Computed values

YBi2O4Br (P4/mmm), holes by HSE06+SOC => Seebeck coefficient at 300 K (doping 1e+18 per cm³) 556 μV/K, Seebeck coefficient at 300 K (doping 1e+19 per cm³) 359 μV/K, Seebeck coefficient at 300 K (doping 1e+20 per cm³) 176 μV/K, Seebeck coefficient at 300 K (doping 1e+21 per cm³) 68 μV/K
Cu2ScInO4 (P-3m1), mobile holes (h⁺) by r2SCAN+SOC (remark: The undoped crystal's own electrons and holes change the coefficient by 10 μV/K or more up to 10¹⁹ per cm³ at 900 K, and the second set's often at heavier doping and lower temperature too. Those values hang on the gap, and on giving electrons and holes the same relaxation time. r2SCAN usually makes a gap too narrow. HSE06 gives these bands a gap of 2.10 eV) => Seebeck coefficient at 300 K (doping 1e+18 per cm³) 808 μV/K, Seebeck coefficient at 300 K (doping 1e+19 per cm³) 609 μV/K, Seebeck coefficient at 300 K (doping 1e+20 per cm³) 411 μV/K, Seebeck coefficient at 300 K (doping 1e+21 per cm³) 213 μV/K
Sr2CeO4 (Pbam), mobile electrons by HSE06+SOC (remark: The electrons are so heavy that they may hop rather than move in bands, which the calculation assumes) => Seebeck coefficient at 300 K (doping 1e+18 per cm³) -760 μV/K, Seebeck coefficient at 300 K (doping 1e+19 per cm³) -562 μV/K, Seebeck coefficient at 300 K (doping 1e+20 per cm³) -364 μV/K, Seebeck coefficient at 300 K (doping 1e+21 per cm³) -170 μV/K
AlVO4 (C2/m), holes by HSE06+SOC => Seebeck coefficient at 300 K (doping 1e+18 per cm³) 765 μV/K, Seebeck coefficient at 300 K (doping 1e+19 per cm³) 567 μV/K, Seebeck coefficient at 300 K (doping 1e+20 per cm³) 370 μV/K, Seebeck coefficient at 300 K (doping 1e+21 per cm³) 179 μV/K
BaMg4Si3 (P4/mmm), mobile holes (h⁺) by r2SCAN+SOC (remark: The undoped crystal's own electrons and holes change the coefficient by 10 μV/K or more up to 10²¹ per cm³ at 300 K, up to 10²¹ at 600 K and up to 10²¹ at 900 K, and the second set's often at heavier doping and lower temperature too. Those values hang on the overlap, and on giving electrons and holes the same relaxation time. r2SCAN can close a real gap. HSE06 gives these bands no gap) => Seebeck coefficient at 300 K (doping 1e+18 per cm³) 24 μV/K, Seebeck coefficient at 300 K (doping 1e+19 per cm³) 25 μV/K, Seebeck coefficient at 300 K (doping 1e+20 per cm³) 30 μV/K, Seebeck coefficient at 300 K (doping 1e+21 per cm³) 52 μV/K
PdAs2 (Pa-3), mobile holes (h⁺) by r2SCAN+SOC (remark: The undoped crystal's own electrons and holes change the coefficient by 10 μV/K or more up to 10²¹ per cm³ at 300 K, up to 10²¹ at 600 K and up to 10²¹ at 900 K, and the second set's often at heavier doping and lower temperature too. Those values hang on the overlap, and on giving electrons and holes the same relaxation time. r2SCAN can close a real gap. HSE06 gives these bands no gap) => Seebeck coefficient at 300 K (doping 1e+18 per cm³) 12 μV/K, Seebeck coefficient at 300 K (doping 1e+19 per cm³) 12 μV/K, Seebeck coefficient at 300 K (doping 1e+20 per cm³) 15 μV/K, Seebeck coefficient at 300 K (doping 1e+21 per cm³) 30 μV/K
CaLu2O4 (Cmcm), mobile holes (h⁺) by r2SCAN+SOC => Seebeck coefficient at 300 K (doping 1e+18 per cm³) 634 μV/K, Seebeck coefficient at 300 K (doping 1e+19 per cm³) 437 μV/K, Seebeck coefficient at 300 K (doping 1e+20 per cm³) 244 μV/K, Seebeck coefficient at 300 K (doping 1e+21 per cm³) 84 μV/K
nadorite (PbSbO2Cl), mobile electrons by HSE06+SOC => Seebeck coefficient at 300 K (doping 1e+18 per cm³) -359 μV/K, Seebeck coefficient at 300 K (doping 1e+19 per cm³) -174 μV/K, Seebeck coefficient at 300 K (doping 1e+20 per cm³) -51 μV/K
CaMgSi (Pnma), mobile electrons by HSE06+SOC => Seebeck coefficient at 300 K (doping 1e+18 per cm³) -513 μV/K, Seebeck coefficient at 300 K (doping 1e+19 per cm³) -323 μV/K, Seebeck coefficient at 300 K (doping 1e+20 per cm³) -148 μV/K, Seebeck coefficient at 300 K (doping 1e+21 per cm³) -47 μV/K
Ca2ZrO4 (Pbam), mobile electrons by r2SCAN+SOC => Seebeck coefficient at 300 K (doping 1e+18 per cm³) -513 μV/K, Seebeck coefficient at 300 K (doping 1e+19 per cm³) -317 μV/K, Seebeck coefficient at 300 K (doping 1e+20 per cm³) -143 μV/K, Seebeck coefficient at 300 K (doping 1e+21 per cm³) -51 μV/K
LiCdBO3 (P-6), mobile electrons by HSE06+SOC => Seebeck coefficient at 300 K (doping 1e+18 per cm³) -402 μV/K, Seebeck coefficient at 300 K (doping 1e+19 per cm³) -212 μV/K, Seebeck coefficient at 300 K (doping 1e+20 per cm³) -67 μV/K
Cu2HgSnTe2S2 (Fmm2), mobile electrons by r2SCAN+SOC (remark: The undoped crystal's own electrons and holes change the coefficient by 10 μV/K or more up to 10¹⁹ per cm³ at 300 K, up to 10²⁰ at 600 K and up to 10²⁰ at 900 K, and the second set's often at heavier doping and lower temperature too. Those values, of which some even have their sign reversed, hang on the overlap, and on giving electrons and holes the same relaxation time. r2SCAN can close a real gap. HSE06 gives these bands a gap of 0.23 eV) => Seebeck coefficient at 300 K (doping 1e+18 per cm³) 5 μV/K, Seebeck coefficient at 300 K (doping 1e+19 per cm³) -1 μV/K, Seebeck coefficient at 300 K (doping 1e+20 per cm³) -43 μV/K
Ga3O3(PO4) (R3m), mobile holes (h⁺) by r2SCAN+SOC => Seebeck coefficient at 300 K (doping 1e+18 per cm³) 766 μV/K, Seebeck coefficient at 300 K (doping 1e+19 per cm³) 568 μV/K, Seebeck coefficient at 300 K (doping 1e+20 per cm³) 370 μV/K, Seebeck coefficient at 300 K (doping 1e+21 per cm³) 176 μV/K
alpha-Hf2O(PO4)2 (C2/m), holes by r2SCAN+SOC => Seebeck coefficient at 300 K (doping 1e+18 per cm³) 712 μV/K, Seebeck coefficient at 300 K (doping 1e+19 per cm³) 513 μV/K, Seebeck coefficient at 300 K (doping 1e+20 per cm³) 316 μV/K, Seebeck coefficient at 300 K (doping 1e+21 per cm³) 129 μV/K
BaCu2SiTe4 (I222), mobile holes (h⁺) by r2SCAN+SOC (remark: The undoped crystal's own electrons and holes change the coefficient by 10 μV/K or more up to 10¹⁹ per cm³ at 300 K, up to 10¹⁹ at 600 K and up to 10²⁰ at 900 K, and the second set's often at heavier doping and lower temperature too. Those values, of which some even have their sign reversed, hang on the gap, and on giving electrons and holes the same relaxation time. r2SCAN usually makes a gap too narrow. HSE06 gives these bands a gap of 0.59 eV) => Seebeck coefficient at 300 K (doping 1e+18 per cm³) 71 μV/K, Seebeck coefficient at 300 K (doping 1e+19 per cm³) 200 μV/K, Seebeck coefficient at 300 K (doping 1e+20 per cm³) 71 μV/K
Ca5Mo2N7 (P-1), mobile holes (h⁺) by r2SCAN+SOC (remark: The undoped crystal's own electrons and holes change the coefficient by 10 μV/K or more up to 10¹⁸ per cm³ at 900 K, and the second set's often at heavier doping and lower temperature too. Those values hang on the gap, and on giving electrons and holes the same relaxation time. r2SCAN usually makes a gap too narrow. HSE06 gives these bands a gap of 2.20 eV; The holes are so heavy that they may hop rather than move in bands, which the calculation assumes) => Seebeck coefficient at 300 K (doping 1e+18 per cm³) 675 μV/K, Seebeck coefficient at 300 K (doping 1e+19 per cm³) 477 μV/K, Seebeck coefficient at 300 K (doping 1e+20 per cm³) 278 μV/K, Seebeck coefficient at 300 K (doping 1e+21 per cm³) 75 μV/K
gamma-Si3N4 (Fd-3m), mobile holes (h⁺) by r2SCAN+SOC => Seebeck coefficient at 300 K (doping 1e+18 per cm³) 726 μV/K, Seebeck coefficient at 300 K (doping 1e+19 per cm³) 527 μV/K, Seebeck coefficient at 300 K (doping 1e+20 per cm³) 330 μV/K, Seebeck coefficient at 300 K (doping 1e+21 per cm³) 140 μV/K
Bi2O3 (P-421c), mobile electrons by HSE06+SOC => Seebeck coefficient at 300 K (doping 1e+18 per cm³) -367 μV/K, Seebeck coefficient at 300 K (doping 1e+19 per cm³) -178 μV/K, Seebeck coefficient at 300 K (doping 1e+20 per cm³) -52 μV/K
Cs3TbF6 (Fm-3m), mobile electrons by DFT-HSE06 => Seebeck coefficient at 300 K (doping 1e+18 per cm³) -399 μV/K, Seebeck coefficient at 300 K (doping 1e+19 per cm³) -208 μV/K, Seebeck coefficient at 300 K (doping 1e+20 per cm³) -66 μV/K
Bi3AsS3 (P21/m), electrons by r2SCAN+SOC (remark: The undoped crystal's own electrons and holes change the coefficient by 10 μV/K or more up to 10¹⁹ per cm³ at 300 K, up to 10¹⁹ at 600 K and up to 10²⁰ at 900 K, and the second set's often at heavier doping and lower temperature too. Those values, of which some even have their sign reversed, hang on the gap, and on giving electrons and holes the same relaxation time. r2SCAN usually makes a gap too narrow. HSE06 gives these bands a gap of 0.05 eV) => Seebeck coefficient at 300 K (doping 1e+18 per cm³) -4 μV/K, Seebeck coefficient at 300 K (doping 1e+19 per cm³) -109 μV/K, Seebeck coefficient at 300 K (doping 1e+20 per cm³) -58 μV/K
Zn6VO4(PO4)3 (P1), mobile electrons by HSE06+SOC (remark: The electrons are so heavy that they may hop rather than move in bands, which the calculation assumes) => Seebeck coefficient at 300 K (doping 1e+18 per cm³) -728 μV/K, Seebeck coefficient at 300 K (doping 1e+19 per cm³) -530 μV/K, Seebeck coefficient at 300 K (doping 1e+20 per cm³) -330 μV/K, Seebeck coefficient at 300 K (doping 1e+21 per cm³) -125 μV/K
Cd4BeSe5 (I-4), mobile electrons by r2SCAN+SOC => Seebeck coefficient at 300 K (doping 1e+18 per cm³) -236 μV/K, Seebeck coefficient at 300 K (doping 1e+19 per cm³) -84 μV/K, Seebeck coefficient at 300 K (doping 1e+20 per cm³) -23 μV/K
GeNb2O6 (C2/c), mobile electrons by HSE06+SOC => Seebeck coefficient at 300 K (doping 1e+18 per cm³) -662 μV/K, Seebeck coefficient at 300 K (doping 1e+19 per cm³) -464 μV/K, Seebeck coefficient at 300 K (doping 1e+20 per cm³) -269 μV/K, Seebeck coefficient at 300 K (doping 1e+21 per cm³) -99 μV/K
SrTi(AsO4)2 (C2/m), mobile holes (h⁺) by r2SCAN+SOC => Seebeck coefficient at 300 K (doping 1e+18 per cm³) 704 μV/K, Seebeck coefficient at 300 K (doping 1e+19 per cm³) 506 μV/K, Seebeck coefficient at 300 K (doping 1e+20 per cm³) 309 μV/K, Seebeck coefficient at 300 K (doping 1e+21 per cm³) 122 μV/K
BaCuScS3 (Cmcm), mobile electrons by HSE06+SOC => Seebeck coefficient at 300 K (doping 1e+18 per cm³) -443 μV/K, Seebeck coefficient at 300 K (doping 1e+19 per cm³) -250 μV/K, Seebeck coefficient at 300 K (doping 1e+20 per cm³) -91 μV/K, Seebeck coefficient at 300 K (doping 1e+21 per cm³) -23 μV/K
Ag2GeF6 (P21/c), mobile holes (h⁺) by HSE06+SOC (remark: The holes are so heavy that they may hop rather than move in bands, which the calculation assumes) => Seebeck coefficient at 300 K (doping 1e+18 per cm³) 838 μV/K, Seebeck coefficient at 300 K (doping 1e+19 per cm³) 639 μV/K, Seebeck coefficient at 300 K (doping 1e+20 per cm³) 441 μV/K, Seebeck coefficient at 300 K (doping 1e+21 per cm³) 242 μV/K
In3SiF7 (Cm), electrons by HSE06+SOC => Seebeck coefficient at 300 K (doping 1e+18 per cm³) -526 μV/K, Seebeck coefficient at 300 K (doping 1e+19 per cm³) -329 μV/K, Seebeck coefficient at 300 K (doping 1e+20 per cm³) -144 μV/K, Seebeck coefficient at 300 K (doping 1e+21 per cm³) -35 μV/K
ThCl4 (I41/a), electrons by HSE06+SOC (remark: The electrons are so heavy that they may hop rather than move in bands, which the calculation assumes) => Seebeck coefficient at 300 K (doping 1e+18 per cm³) -799 μV/K, Seebeck coefficient at 300 K (doping 1e+19 per cm³) -600 μV/K, Seebeck coefficient at 300 K (doping 1e+20 per cm³) -402 μV/K, Seebeck coefficient at 300 K (doping 1e+21 per cm³) -206 μV/K
HgCd2Te2Se (Cmc21), mobile electrons by HSE06+SOC => Seebeck coefficient at 300 K (doping 1e+18 per cm³) -169 μV/K, Seebeck coefficient at 300 K (doping 1e+19 per cm³) -54 μV/K
CuInSnS4 (Imma), electrons by r2SCAN+SOC (remark: The undoped crystal's own electrons and holes change the coefficient by 10 μV/K or more up to 10¹⁸ per cm³ at 600 K and up to 10¹⁹ at 900 K, and the second set's often at heavier doping and lower temperature too. Those values hang on the gap, and on giving electrons and holes the same relaxation time. r2SCAN usually makes a gap too narrow. HSE06 gives these bands a gap of 1.32 eV) => Seebeck coefficient at 300 K (doping 1e+18 per cm³) -419 μV/K, Seebeck coefficient at 300 K (doping 1e+19 per cm³) -252 μV/K, Seebeck coefficient at 300 K (doping 1e+20 per cm³) -119 μV/K, Seebeck coefficient at 300 K (doping 1e+21 per cm³) -27 μV/K
BaZnCl4 (Pbcn), mobile electrons by HSE06+SOC => Seebeck coefficient at 300 K (doping 1e+18 per cm³) -392 μV/K, Seebeck coefficient at 300 K (doping 1e+19 per cm³) -203 μV/K, Seebeck coefficient at 300 K (doping 1e+20 per cm³) -66 μV/K, Seebeck coefficient at 300 K (doping 1e+21 per cm³) -41 μV/K
Ca2SnO4 (Pbam), mobile holes (h⁺) by r2SCAN+SOC => Seebeck coefficient at 300 K (doping 1e+18 per cm³) 776 μV/K, Seebeck coefficient at 300 K (doping 1e+19 per cm³) 578 μV/K, Seebeck coefficient at 300 K (doping 1e+20 per cm³) 381 μV/K, Seebeck coefficient at 300 K (doping 1e+21 per cm³) 194 μV/K